{"compound": "InGaZnO4 quenched into the amorphous state at 270 K ps⁻¹", "system": "O atom (bonded to 1 In, 2 Ga and 1 Zn; 3.71 Å from the defect) at interstitial H (charge -1; as H on metal; nearest metals Ga at 1.7 Å, In at 2.0 Å, In at 2.7 Å, Ga at 3.1 Å and Ga at 3.1 Å)", "method": "DFT-r2SCAN", "remark": "such values missed their lab check; a learned potential made the glass; usually not the lowest form at this charge", "quadrupole coupling C_Q of ¹⁷O [MHz]": -2.59, "field-gradient asymmetry η": 0.60}